[r²SCAN] N at the Si site with added H near the SiO2/Si(001) interface, interface structure 2, 0.8 Å into the amorphous SiO2 from interface 1 (remark: one site in one model; its depth differs with its charge; this method missed its lab check): r(O-H) at charge 0 = 0.965 Å, harmonic wavenumber of the O-H stretching vibration for charge state 0 = 3719 cm-1, anharmonic O–H stretching frequency, charge state 0 = 3510 cm-1, harmonic O–D stretching frequency, charge state 0 = 2707 cm-1, anharmonic stretch wavenumber of the O-D bond, charge 0 = 2596 cm-1